When Hg2CdSe2S [P3m1, no. 156] is calculated with r²SCAN+rVV10, the bulk elastic modulus is 56 GPa.

When the (11-23) surface of Mg4ZnSe5 [R3m] is calculated with r2SCAN, the surface energy per unit area is 0.63 J m⁻².

When Ag2Nb4O11 [Cc, no. 9] is calculated with HSE06, the optical dielectric constant is 5.35, the lowest Γ-point optical vibrational wavenumber is 31 cm-1 and the wavenumber of the highest vibrational mode at the Brillouin zone center with TO–LO splitting is 909 cm-1.

When NiWO4 [P2/c, no. 13] is calculated with r²SCAN+U, the O vacancy formation energy E_vac at the surface is 4.91 eV.

We ran r2SCAN on BaGa2GeS6 [P1, no. 1] and found that its V/N is 23.8 Å3/atom.

When Mn2ZrS6 [P-3m1] is calculated with r²SCAN+rVV10, the bulk elastic modulus is 38 GPa.

We ran r2SCAN on the (101) surface of Ag2ZnSnS4 [I-4] and found that its surface energy per unit area is 0.40 J m⁻².

We ran r2SCAN on the (111) facet of Ca6TiO8 [Fm-3m, no. 225] and found that its surface energy per unit area is 1.62 J m⁻².

We ran r²SCAN+U on MnTiO3 [R3c] and found that its E_f is -2.80 eV/atom. As measured, MnTiO3 (R-3) has a formation enthalpy of -1355.6 kJ/mol (298 K).

When Bi2Zr4O11 [C2/c, no. 15] is calculated with derived from a search for surface states (r²SCAN), the fraction of the bulk semilocal band gap retained at the surface is 93 %.

When In2O(PO4) [P-1, no. 2] is calculated with QSGW, the Eg^dir (QSGW) is 5.11 eV.

When Pt4B3 [C2/c] is calculated with r2SCAN, the elastic shear modulus is 33 GPa and the E is 94 GPa.

When BaCaCu [Cmcm, no. 63] is calculated with HSE06, the calculated band-gap energy is 0.00 eV.

When NaCa8SmTi10Si10O50 [P1] is calculated with r2SCAN, the V/N is 11.5 Å3/atom.

We ran r2SCAN on GdTaGe [P4/nmm, no. 129] and found that its V/N is 21.4 Å3/atom.

We ran r²SCANh on In5SnSb3Te [P1, no. 1] and found that its total magnetic moment per atom is 0.00 μB per atom.